## TaPd5Al in P4/mmm, neutral Pd antisite on the Ta site, 28-atom host supercell
r²SCAN results
DOS within ~0.4 eV of EF: 0.317 states/eV per atom

## Pb2RuBiO6, (001)-oriented slab, ~8 Å thick, indexed on the ordered crystal's axes, outermost Pb replaced by Sr
DFT-LDA results
computed band gap: 0.00 eV

## Ni9In2Sb in P4/mmm, neutral missing In atom, 48-atom host supercell
PBEsol+DMFT results
largest persistent d-electron local moment in the paramagnet: 0.354 μ_B
largest equal-time local magnetic moment of any d shell: 1.029 μ_B

## (110) NaPbIrH6 surface in F-43m, 5.2 Å thin film
optB88-vdW results
remark: doubtful: it includes the strain energy of another functional's geometry
γ_surf: 0.34 J/m2

## WCr3, (110) film, about 8 Å thick, with Mo for the outermost Cr
r²SCAN results
E_vac − EF: 5.02 eV

## Sr3NiAg in C2/m
GGA-PBEsol results
θD from elastic constants: 161.2 K

## Co6Pd in I4/mmm, (100) surface, 3.8 Å film
PBEsol+DMFT results
largest persistent d-electron local moment in the paramagnet: 1.615 μ_B
largest equal-time local magnetic moment of any d shell: 1.873 μ_B
quasiparticle mass enhancement: 4.341

## ScNbC2 in P63/mmc
vdW-DF3-opt2 results
DOS within ~0.2 eV of EF: 0.178 states/eV per atom

## LaZnIn in C2/m
WC results
DOS within ~0.4 eV of EF: 0.657 states/eV per atom

## (110) VW8 surface in I4/mmm, 13.3 Å thin film
HSEsol results
E_vac − EF: 4.97 eV

## V6RhNi in Pm-3
AM05 results
remark: doubtful: it includes the strain energy of another functional's geometry
formation energy from the elements: -0.24 eV/atom

## Ta4FeRh, (101)-oriented slab, ~8 Å thick
GGA-PBEsol results
E_vac − EF: 4.41 eV